We ran r2SCAN+rVV10//rev-vdW-DF2 on the elementary step C$_2$H$_4$* + O* → CH$_2$CH* + OH* on Mo(111) (remark: the same calculation in rev-vdW-DF2 missed its lab check) and found that its activation energy relative to the separately adsorbed reactants is 1.19 eV.
We ran r2SCAN+rVV10//rev-vdW-DF2 on the reaction TiCl4* + AlH3* → AlH3Cl* + TiCl3* on Al-terminated Al3Ti(110) (remark: the same calculation in rev-vdW-DF2 missed its lab check) and found that its activation energy relative to the separately adsorbed reactants is 0.66 eV.
When conversion of surface-bound cyclo[C(CHCH)CCHCHCH] to cyclo[C(CHC)CCHCHCH] by O adatoms, with OH* as co-product, on Rh(211) is calculated with RPBE//rev-vdW-DF2, the activation energy relative to the separately adsorbed reactants is 0.97 eV.
We ran optB88-vdW//rev-vdW-DF2 on the reaction CHC(C)O* + O* → CC(C)O* + OH* on Ru(10-15) (remark: the same calculation in rev-vdW-DF2 missed its lab check) and found that its activation energy relative to the separately adsorbed reactants is 1.76 eV.
When the reaction Sc(CH3CH(CH2)CH3)Cp2* + H* → ScCp2* + CH3CH(CH3)CH3* on Al/Sc-terminated Al3Sc(111) is calculated with RPBE//rev-vdW-DF2 (remark: a pose with a barely broken bond is lower), the activation energy relative to the separately adsorbed reactants is 0.85 eV.
We ran RPBE//rev-vdW-DF2 on TaHCl$_4$* + H* → TaCl$_4$* + H$_2$* on Al-terminated Al$_3$Ta(110) (remark: a lower minimum lies just before the saddle) and found that its activation energy relative to the separately adsorbed reactants is 0.97 eV.
We ran r2SCAN+rVV10//rev-vdW-DF2 on the reaction between surface-bound TaNBr$_2$ and one hydrogen adatom to give TaNBr and HBr, both adsorbed, on the N-terminated (10-11) face of epsilon-phase TaN (remark: the same calculation in rev-vdW-DF2 missed its lab check; only an estimate, as no saddle converged; the top lies below the separated reactants or products) and found that its activation energy relative to the separately adsorbed reactants is 2.47 eV.
We ran rev-vdW-DF2 on Al(CH$_3$)$_3$Cl* + Ir(CO)$_3$* → Ir(CH$_3$)(CO)$_3$* + Al(CH$_3$)$_2$Cl* on IrAl(110) (Al/Ir termination) (remark: this method missed its lab check; only an estimate, as no saddle converged) and found that its activation energy relative to the separately adsorbed reactants is 1.01 eV.
When the reaction Ir(MeCp)* + O* → Ir(cyclo[C(CH2)CHCHCHCH])* + OH* on Ir(111) is calculated with rev-vdW-DF2 (remark: this method missed its lab check; the barrier may be too low, as DFT didn't follow the whole path), the activation energy relative to the separately adsorbed reactants is 1.27 eV.
We ran r2SCAN+rVV10//rev-vdW-DF2 on the elementary step CH$_3$NCH* + O* → CH$_3$NC* + OH* on Cu(111) (remark: the same calculation in rev-vdW-DF2 missed its lab check) and found that its activation energy relative to the separately adsorbed reactants is 0.85 eV.
When the surface reaction PtF$_2$(ads) + H(ads) → PtF(ads) + HF(ads) on Si-terminated PtSi(011) (lattice parameters b < a < c) is calculated with r2SCAN+rVV10//rev-vdW-DF2 (remark: the same calculation in rev-vdW-DF2 missed its lab check; a lower minimum lies just before the saddle; only an estimate, as no saddle converged; further bonds break past the saddle), the activation energy relative to the separately adsorbed reactants is 0.97 eV.
We ran RPBE//rev-vdW-DF2 on the reaction TiCpCl3* + SiI3* → TiCpCl2* + SiClI3* on Si-terminated C54-TiSi2(111) (remark: DFT didn't follow the whole path; further bonds break past the saddle) and found that its activation energy relative to the separately adsorbed reactants is 1.62 eV.
When the RhCl3* + AlI2* → AlClI2* + RhCl2* step on the (110) surface of RhAl with mixed Al/Rh termination is calculated with rev-vdW-DF2 (remark: this method missed its lab check; a pose with a barely broken bond is lower; close to its periodic image, so may depend on the cell's size), the activation energy relative to the separately adsorbed reactants is 0.31 eV.
We ran rev-vdW-DF2 on the reaction NiCp2* + H* → Ni(Cp)* + CpH* on Si-terminated NiSi2(111) (remark: this method missed its lab check; the path may rise further; only an estimate, as no saddle converged) and found that its activation energy relative to the separately adsorbed reactants is 0.64 eV.
When the reaction WCl$_5$* + SiCl$_3$* → WCl$_4$* + SiCl$_4$* on the Si-terminated tetragonal WSi$_2$(112) surface is calculated with RPBE//rev-vdW-DF2 (remark: the saddle is mainly another motion than the bond's breaking; a reactant or product has no intact minimum; further bonds break past the saddle), the activation energy relative to the separately adsorbed reactants is 1.90 eV.
When the reaction NbI5* + SiH3* → NbI4* + SiH3I* on Si-terminated NbSi2(10-12) is calculated with rev-vdW-DF2 (remark: this method missed its lab check; only an estimate, as no saddle converged), the activation energy relative to the separately adsorbed reactants is 0.83 eV.
We ran rev-vdW-DF2 on TiCl$_4$* + H* → TiCl$_3$* + HCl* on the Si-terminated TiSi(210) surface (b < c < a) (remark: this method missed its lab check) and found that its activation energy relative to the separately adsorbed reactants is 1.43 eV.
We ran optB88-vdW//rev-vdW-DF2 on the reaction dmap* + H2O* → Hdmap* + OH* on Ni(111) (Hdmap: 1-dimethylamino-2-propanol, dmap: 1-dimethylamino-2-propoxide) (remark: the same calculation in rev-vdW-DF2 missed its lab check) and found that its activation energy relative to the separately adsorbed reactants is 0.44 eV.
We ran RPBE//rev-vdW-DF2 on the surface reaction AlH(CH$_3$)$_2$* + TiCl$_4$* → AlH(CH$_3$)$_2$Cl* + TiCl$_3$* on the Al-terminated γ-TiAl(110) surface and found that its activation energy relative to the separately adsorbed reactants is 0.76 eV.
When the elementary step WOCl$_4$* + Zn* → WOCl$_3$* + ZnCl* on W(110) is calculated with optB88-vdW//rev-vdW-DF2 (remark: the same calculation in rev-vdW-DF2 missed its lab check; only an estimate, as no saddle converged; the top lies below the separated reactants or products), the activation energy relative to the separately adsorbed reactants is -0.01 eV.